DFT results

With GGA-PBEsol, we obtain for ilmenite-type manganese metastannate (+3% biaxial strain in (0001), no Poisson relaxation) a largest atomic spin magnetic moment of 4.075 Bohr magnetons, an E_strained − E_unstrained of 25.86 meV per atom and an avg. in-plane stress (+ = tension) of 10.84 GPa. With PET-OMat-S (machine-learned potential), we obtain for HfMn5O6 (P-6) (remark: not the ground state) a modulus of rigidity (Hill average) of 33.06 GPa, a Hill-averaged Young's modulus of 90.96 GPa, an elastic stiffness coefficient c11 of 165.1 GPa, an elastic stiffness coefficient c12 of 123.3 GPa, an elastic stiffness coefficient c13 of 59.40 GPa and an elastic stiffness coefficient c33 of 286.9 GPa. With rev-vdW-DF2, we obtain for vanadium(IV) sulfide (P6_3mc) (cell parameters taken from SnS2) a net spin moment of 0.34 μB per atom. Calculations on HfNbN2 (P-6m2) (uniaxial strain ε = -1% along [11-20]) with GGA-PBE yield a volume of 11.1 Å^3/atom. With r²SCAN, we obtain for CoCuAl4 (P4/mmm) an E_f of -0.20 eV/atom. With HSE06@PBE, we obtain for orthorhombic perovskite potassium metaniobate (uniaxial strain ε = -1% along [100]) a calculated minimum direct band gap of 5.044 eV. With GGA-PBEsol, we obtain for Ag2Sn3 (P-3m1) an average DOS within approximately ±0.2 eV of the Fermi level of 0.448 states/eV per atom. With PET-OMat-S (machine-learned potential), we obtain for PtCoAl (P3m1) (remark: without LO-TO splitting) a maximum zone-center phonon frequency (no LO-TO splitting) of 344 cm^-1. With GGA-PBE, we obtain for a sheet of Mo3S5Te (+0.5% biaxial strain in its plane) (remark: doubtful) an electron affinity (EA) of 3.79 eV. Calculations on a nanosheet of moly disulfide (uniaxial strain ε_yy = +1.6%, y in-plane and ⊥ shortest lattice vector) with DFT-LDA yield a calculated E_gap of 1.74 eV. With GGA-PBEsol, we obtain for Hf3Zr4C2N5 (I4mm) (biaxially strained by +0.8% in the (001) plane) a strain perpendicular to the (001) plane of -0.327 %. With GGA-PBE, we obtain for Hf3N2 (R3m) (+1.5% biaxial strain in (0001), no Poisson relaxation) an average nearest-neighbor distance of 2.266 Å, a shortest Hf–X distance (X in the first shell) of 2.247 Å and a longest Hf bond length in the first coordination shell of 2.343 Å.